DFT results

When a surface Hf atom (bonded to 4 O and 2 F, and to O of the adsorbate; 1.1 Å below the adsorbate-free surface's top heavy atom; one of 2 alike) beside intact adsorbed Mo(CO)6 on F-terminated monoclinic HfO₂(001) (7.6 bridging F/nm²) (θ = 0.95 nm⁻²) is calculated with r²SCAN ΔSCF on r²SCAN+rVV10 geometries (remark: its lab check passed, but had no case like this; one of several forms of this termination; the surface is metastable, as it has a lower form; its calibration, in a metal, may not carry over; less sure for a transition metal in a compound), the core-level Hf 4f7/2 binding energy (from the vacuum level of the adsorbate-free surface, calibrated to one measured line) is 22.71 eV.